Computed values

## BaMn2Si2O7 (110) (C2/c, monoclinic)
r2SCAN+U results
E_vac − E_VBM: 4.97 eV

## beta-strontium orthosilicate (P2_1/c, monoclinic)
r²SCAN results
position of the hole polaron level relative to the valence band edge: 2.66 eV
STH binding energy: 1.06 eV
O-centered hole polaron level depth: 2.66 eV

## ordered Mg0.8Hg0.2S (I4/m, tetragonal)
HSE results
calculated smallest valence-to-conduction band separation at the same k-point: 2.11 eV

## Fe9O10 (P-1, triclinic)
r2SCAN+U results
magnetization M: 0.32 μ_B/atom

## BaPt3Ga2 (P6/mmm)
r²SCAN results
heat of formation: -0.90 eV atom⁻¹

## Nd2Ni2Ag (Cmmm)
r²SCAN results
remark: 4f levels left out
calculated band gap: 0.00 eV

## Ti2Nb3B6 (001) (Amm2, orthorhombic)
the study of adsorption in HSE06 (starting from r2SCAN's structures) results
HSE06 adsorption energy of H: -1.18 eV

## PmAg3Te3 (R-3)
HSE results
remark: 4f levels left out
calculated band gap: 1.69 eV

## Sc2Ti2N3 (R-3m), (10-17) surface
r²SCAN results
surface energy γ: 1.51 J/m2

## Au4Hg9 (I-43m, cubic)
r²SCAN results
magnetization M: 0.00 μ_B/atom

## Mg3NF3 (Pm-3m)
HSE results
magnetization M: 0.00 μ_B/atom

## Ti4TaGe3 (P-31m)
r²SCAN results
modulus of elasticity in shear: 80 GPa
modulus of elasticity: 204 GPa